Simulation summary

Calculations on CdAl5 (P-1) with MS-B86bl (remark: doubtful: the cells may differ in a second way, such as a distortion that only some of them made, so their differences needn't come from the stated change) yield a density of states within about 0.2 eV of the Fermi level of 0.340 states/eV per atom.